G0W0@ωB97X-D3(BJ)//ωB97X-D3(BJ) gives gaseous SiMe4 (name: tetramethylsilane) an ionisation energy of occupied level 1, counted from the highest, degenerate levels grouped of 10.8 eV, an ionisation energy of occupied level 2, counted from the highest, degenerate levels grouped of 13.5 eV, an ionisation energy of occupied level 3, counted from the highest, degenerate levels grouped of 14.1 eV, an ionisation energy of occupied level 4, counted from the highest, degenerate levels grouped of 14.5 eV and an ionisation energy of occupied level 5, counted from the highest, degenerate levels grouped of 15.6 eV.
rev-vdW-DF2//r2SCAN+rVV10 predicts that C₂H₄ on chlorinated monoclinic HfO₂(1̄11) with 2.3 terminal and 6.9 bridging Cl per nm² (molecular adsorption, coverage 0.76 nm⁻²) (remark: not checked against measurements) has an adsorbate binding energy Eb (more negative = stronger binding) of -0.23 eV.
HSE06-D3(BJ)//r2SCAN+rVV10 gives the etch step (*N)3Si(OH) + H2O(g) + H2O(g) → (*N)2Si(OH)2 + *NH + H2O(g) (H2O breaking the Si-N back bond, with a second H2O as the proton's relay) on non-crystalline Si₃N₄ with surface concentrations [NH₂] = 4.3 nm⁻² and [NH] = 4.3 nm⁻² (cleavage of the 1.78 Å bond of the Si initially coordinated by O at 1.65 Å and N at 1.73, 1.78 and 1.79 Å, cell area 1.16 nm²) (remark: not checked against measurements; a better way to the gas may need less; its edge-sharing tetrahedra may be unusually reactive; one patch of a glass that a learned potential made; one site of one small amorphous model; the surface is metastable, as it has a lower form) a desorption energy of the gas-phase product of 0.48 eV.
HSE06 on r2SCAN geometries gives a Ga atom (bonded to 5 O; 3.72 Å from the defect) at an O vacancy holding one H (charge -1; as H on metal; the missing O was bonded to 1 In and 2 Zn; nearest metals Zn at 1.7 Å, Zn at 1.9 Å, In at 2.3 Å, Ga at 3.3 Å and Ga at 3.7 Å) in amorphous In-Ga-Zn oxide (In:Ga:Zn = 1:2:1) (remark: such values missed their lab check; a learned potential made the glass; metals trap two of the electrons, and in HSE06 such forms are almost never as stable as charge +1) a C_Q (e²qQ/h) of ⁷¹Ga of 10.8 MHz.
harmonic transition-state theory on RPBE//rev-vdW-DF2 gives CH₃OH* + Cl* → CH₃O* + HCl* over Mo(110) at an Cl precoverage of 8.9 per nm² (1.12 nm² surface supercell) (remark: the layer rearranges into a higher form than its reference, and a lower one may exist; the saddle has no imaginary mode on a rigid slab) a log10 of the reverse rate constant in s⁻¹ at 300 °C, per site at unit coverages of 0.9.
rev-vdW-DF2 gives the band of the O-H stretch of hydrogen-bonded OH bonded to Si (one mode per cell) at the reacting site before the step O-MoCl3(OH)* + H2O → O-MoCl2(OH)2* + HCl (earlier: MoCl5 binds at O-H and loses Cl as HCl, then H2O replaces the grafted group's Cl with OH, releasing HCl) on α-cristobalite SiO2(101) with 4.9 single silanols per nm² (1.6 nm² cell) a ⟨d⟩ of the stretching bonds of 0.982 Å.
r2SCAN meta-GGA predicts that 4H-SiC (P63mc) with Mg on 6.25% of the C sites (3.0×10²¹ cm⁻³) (periodic array of neutral dopants, site beside 4 Si (quasi-cubic), at the undoped r2SCAN lattice, site symmetry 1) (remark: not checked against measurements; the structure may be peculiar to so small a cell; another form is close in energy, and other methods may prefer it) has an average bond length around Mg of 2.333 Å, a shortest Mg nearest-neighbor distance of 2.208 Å, a longest Mg nearest-neighbor bond length of 2.689 Å, a Mg displacement from the substitutional site of 1.21 Å, an average bond length of the replaced host atom before doping of 1.887 Å and a mean normal strain (εxx + εyy + εzz)/3 on freeing the cell of 1.369 %.
RPBE ΔSCF on r2SCAN+rVV10 geometries predicts that a C atom (bonded to 3 H and C; one of 9 alike) of intact adsorbed Ta(NtBu)(NEt2)3 on bare NiSi(010), in the setting Pnma, whose b is the shortest axis (coverage 0.44 per nm²) (remark: its lab check passed, but had no case like this; the thin slab distorts; the surface is metastable, as it has a lower form) has a binding energy of the C 1s photoemission line (zero at the Fermi level, calibrated using one measured line) of 285.64 eV.
harmonic transition-state theory on optB88-vdW//rev-vdW-DF2 gives the reaction CHCHC* → CHC* + CH* on Ir(100) (remark: the same calculation in rev-vdW-DF2 missed its lab check on barriers) a log10(k1/s⁻¹), forward step, T = 200 °C of 2.7, a log10(k1/s⁻¹), forward step, T = 300 °C of 4.5, a log10(k1/s⁻¹), forward step, T = 400 °C of 5.8 and a log10 of the reverse rate constant in s⁻¹ at 300 °C, per site at unit coverages of -2.6.
r2SCAN meta-GGA predicts that a recoiling Ga atom in GaSb (space group F-43m) (bonded to 4 Sb, 144-atom cell at 0 K, kicked along [-1 1 0.2], 43° from pointing at a bonded neighbour, on a line that passes 0.6 Å from the Ga atom 4.3 Å ahead, one trajectory after a recoil of 7.57 eV) (remark: not checked against measurements) has a max. PE over trajectory frames (perfect lattice taken as zero) of 6.78 eV.
r2SCAN+rVV10 gives initially adsorbate-free CoSi₂(111) with an outermost Si-Co-Si trilayer, bearing 0.9 adsorbed S atoms per nm² (surface unit cell of 1.10 nm²) (remark: from a provisional projection) an avg. ICOHP (Co–Si back bonds, intact), before modification, surface Co binding 1 added S of -2.06 eV and a mean ICOHP of the intact Co–Si back bonds after modification, for surface Co bonded to 1 added S of -1.81 eV.
HSE06 hybrid DFT gives Ruᵢ in 4H-carborundum (4H polytype, charge -1, spin 1/2, about C1 symmetry, nucleus: Ru with 4 C at 2.00 to 2.17 Å and 6 Si at 2.16 to 2.48 Å, part of the defect and with the most spin) (remark: transition-metal guests' couplings missed their lab check; the orbital term is left out, and may be large) an A_iso(¹⁰¹Ru) of 39.2 MHz and a ¹⁰¹Ru anisotropic hyperfine constant b (A∥ = a + 2b) of -16.9 MHz.
r2SCAN meta-GGA gives silicon-doped cubic BN (space group F-43m), 3.12% N-site substitution, 2.7×10²¹ cm⁻³ (neutral dopants in a periodic supercell, lattice constants fixed at the undoped r2SCAN values, 3m site symmetry, without SOC) (remark: not checked against measurements; another form is close in energy, and other methods may prefer it) a theoretical mean energy of the lowest minority-spin Si p level in the gap (above the valence band edge) of 1.88 eV, a theoretical bottom of the lowest minority-spin Si p level in the gap (above the valence band edge) of 1.65 eV, a theoretical top of the lowest minority-spin Si p level in the gap (above the valence band edge) of 2.13 eV, a filling of the lowest minority-spin Si p level in the gap of 100 % and a share on Si of the lowest minority-spin Si p level in the gap of 27 %.
LAK on r2SCAN geometries predicts that an O atom (bonded to 1 Ga and 2 Zn; 3.92 Å from the defect) at interstitial H (charge +1; as a hydroxyl; nearest metals Zn at 2.3 Å, Zn at 2.3 Å, Zn at 2.5 Å, Zn at 2.6 Å and Zn at 2.6 Å) in amorphous Ga-Zn oxide (Ga:Zn = 1:5) (remark: such values missed their lab check; a learned potential made the glass) has a ¹⁷O NMR quadrupolar coupling parameter C_Q of 2.97 MHz.
r2SCAN meta-GGA gives an O atom (bonded to 3 In and 1 Ga; 3.18 Å from the defect) at an O vacancy (charge 0; the missing O was bonded to 1 In, 1 Ga and 2 Zn; nearest metals In at 1.7 Å, Zn at 1.9 Å, Zn at 2.2 Å, Ga at 2.6 Å and In at 3.6 Å) in amorphous In-Ga-Zn oxide (In:Ga:Zn = 3:2:1) (remark: not checked against measurements; a learned potential made the glass; includes a lasting rearrangement of the glass; with the core hole its sign may differ) an initial-state chemical shift of the O 1s binding energy from its mean in the defect-free film of 0.57 eV and an initial-state O 1s core-level binding energy shift relative to the same atom in the defect-free structure of 0.05 eV.
optB88-vdW on rev-vdW-DF2 geometries predicts that an ordered monolayer of the phosphonic acid C18H39O3P (R-PO(OH)2 → RPO3* + H2, R = octadecyl) on Ni(111) (clean surface) (3.85 molecules per square nanometre, with 1 in the computational cell) (remark: this kind of calculation missed its lab check; such changes were mostly too negative; noisy by about 0.05 eV) has a coating-induced work function change of -0.65 eV.
r2SCAN+rVV10//rev-vdW-DF2 predicts that the reaction SiCl2OCH3* → SiClOCH3* + Cl* on Si-terminated ZrSi2(021) (axes c < a < b) (remark: not checked against measurements) has a reaction energy for separately adsorbed reactants and products of -0.33 eV.
ωB97X-D3(BJ) predicts that the gas-phase protonolysis TS for Ta(CH₃)Cl₂I₂ + HI → TaCl₂I₃ + CH₄ (singlet PES) has a r_H–C (forming bond) of 1.75 Å and a Mayer bond order of the forming H-C bond of 0.12.
rev-vdW-DF2 with spin-orbit coupling predicts that a bilayer of GaSe-type Ga2SSe (S-Ga-Ga-Se from the bottom) on PtSe2 in AbC AbbA stacking (sites lettered from the bottom, anions in capitals, strained to a common lattice) (remark: not checked against measurements) has a theoretical band gap of 1.09 eV.
RPBE on rescaled rev-vdW-DF2 geometries gives subsurface interstitial O in stepped Ru(101̄5) (oxygen overlayer of 14.8 atoms/nm² (15 per cell), most loosely bound atom at its most stable interstitial site 2.15–4.3 Å deep, others left adsorbed) (remark: the same calculation in rev-vdW-DF2 missed its lab check on pure metals) an energy relative to the adsorbed state O* of 2.66 eV.
r2SCAN with HSE06 band edges predicts that Ti on Al's site in InAlP2 (space group P-4m2) (remark: this method missed its lab check) has a highest stable defect charge state of 1 e and a lower end of the stable charge-state range of -1 e.
rev-vdW-DF2 gives adsorbed WBr₅ on the Si-terminated tetragonal-phase WSi₂(112) slab with a preadsorbed N(CH₃)₂ coverage of 3.2 nm⁻² (1.24 nm² surface supercell) a net Bader charge of the adsorbate of -1.25 e, a ΔΦ (after minus before adsorption) of 0.89 eV and a maximum harmonic vibrational wavenumber of the adsorbate of 207 cm-1.
PBEsol on r2SCAN+rVV10 geometries predicts that a BaZrO₃-based perovskite alloy with 1 Al on the Zr sublattice and 1 F on the O sublattice per 8 formula units (most stable configuration found, fully relaxed, P4 symmetry, pseudocubic a ≤ b ≤ c) (remark: not checked against measurements; its symmetry isn't settled) has a mean Born effective charge Z*aa of Ba of 2.72 e, a mean Ba BEC along b of 2.72 e, a site-averaged BEC of Ba along c of 2.81 e, a mean Born effective charge Z*aa of Zr of 5.98 e, a mean Zr BEC along b of 5.98 e and a site-averaged BEC of Zr along c of 5.81 e.
transition-state theory with Eckart tunneling on ωB97M-V//ωB97X-D3(BJ) gives the gas-phase addition RuOF4 + HF → Ru(OH)F5 (remark: not checked against measurements; spin-contaminated; needs a change of spin, so may be far slower; another path, which needs no crossing of spins, may set the rate; may be far slower at low pressure) a log10 reaction probability per collision (100 °C, triplet channel, high-pressure limit) of -20.5, a log10 reaction probability per collision (200 °C, triplet channel, high-pressure limit) of -16.8, a log10 reaction probability per collision (300 °C, triplet channel, high-pressure limit) of -14.4 and a log10 reaction probability per collision (400 °C, triplet channel, high-pressure limit) of -12.6.
harmonic transition-state theory on r2SCAN+rVV10//rev-vdW-DF2 predicts that the dissociation of adsorbed MoOCl₄ into adsorbed MoCl₄ and O on the Mo-covered, Si-terminated Mo₃Si(110) surface (17.7 Mo nm⁻²) (1.35 nm² surface supercell) (remark: the same calculation in rev-vdW-DF2 missed its lab check on clean surfaces' barriers; the saddle has no imaginary mode on a rigid slab; may be too fast, as any rise to the separated fragments isn't counted; a reactant or product has no intact minimum) has a log10 of the reaction probability per incident gas molecule at 300 °C of 0.0.
PBEsol on HSE06 geometries gives the Hf_Al–v_Al complex in alpha-aluminum(III) oxide (space group R3̄c) (charge -3, spin 1/2, about C1 symmetry, nucleus: Al with 6 O at 1.83 to 1.99 Å, 2.92 Å from the atom with the most spin) (remark: the isotropic part lacks core polarization) an isotropic component of the aluminum-27 hyperfine interaction of 41.9 MHz and a ²⁷Al dipolar hyperfine coupling b (A∥ = a_iso + 2b) of 0.54 MHz.
rev-vdW-DF2 predicts that solid In(C8H18PS2)3 (C8H18PS2 has SMILES CC(C)CP(=S)([S-])CC(C)C) (molecular solid, space group: R3̄, formula units per primitive cell: 2) has a mean bond length ⟨d(In–S)⟩ of 2.652 Å, a nearest S–H distance between neighboring molecules of 2.77 Å, a closest intermolecular H···H contact of 2.25 Å and a nearest C–H distance between neighboring molecules of 2.96 Å.
harmonic transition-state theory on r2SCAN+rVV10//rev-vdW-DF2 gives CH₃CH(CH₃)OH* decomposition to CH₃C(CH₃)OH* and H* on the (111) face of rhodium carrying 1.9 acetylacetonate groups per square nanometer (1.57 nm² cell, acac: acetylacetonate) (remark: the same calculation in rev-vdW-DF2 missed its lab check on clean surfaces' barriers; the barrier may be too high, as the path starts above the reactants' lowest state; the slab's lower magnetic state isn't used; may be too fast, as any rise to the separated fragments isn't counted) a log10(k1/s⁻¹), forward step, T = 200 °C of 1.9, a log10(k1/s⁻¹), forward step, T = 300 °C of 3.9 and a log10(k1/s⁻¹), forward step, T = 400 °C of 5.2.
LC-ωPBE-D3(BJ)/SMD//B3LYP-D4 predicts that the SiF₃-Si(SiH₃)₂GeH₃/F⁻ etch reaction (SiGe cluster model, Si-Si bond breaking, aqueous) (explicit solvation by 3 further H2O, 1 mol dm⁻³ etchant, by an associative mechanism) (remark: this method missed its lab check; the vibrations don't confirm a saddle) has a free energy of the third TS referenced to infinitely separated reactants (Si–Si breaks) at 25 °C of 44.4 kJ mol⁻¹.
r2SCAN meta-GGA gives ZnS in the cubic F-43m structure with 1.56% of the S atoms replaced by I (4.0×10²⁰ cm⁻³) (periodic dopants in charge state q = 0, undoped lattice parameters from r2SCAN, w/o SOC) (remark: not checked against measurements) a VBM shift upon doping, with host-core alignment of -0.012 eV, a spectral weight PKm(k) of the valence band edge state of 98 %, an atom-projected weight of I at the valence band edge EV of 0.7 %, a doping-induced conduction band edge shift (aligned at the host cores) of -0.018 eV, a fraction of spectral weight preserved at the conduction band edge of 98 % and an I contribution to the conduction band minimum of 0.4 %.
r2SCAN meta-GGA gives Zn at the fcc Cu Σ7(111) twist grain boundary (segregation site: most compressed Cu, boundary area per solute atom = 1.16 nm²) (remark: this method missed its lab check) an E_seg vs. substitutional solute in bulk Cu (E_seg < 0: segregation favored) of 0.00 eV.
optB88-vdW//rev-vdW-DF2 predicts that the reaction Pt(CH3)2(Cp)* → Pt(CH3)2* + (Cp)* on Pt(111) (remark: this method puts whole depositions too far uphill; an adsorbate's ring lies on the surface, and has nearly left its metal) has a reaction energy for separately adsorbed reactants and products of -0.38 eV.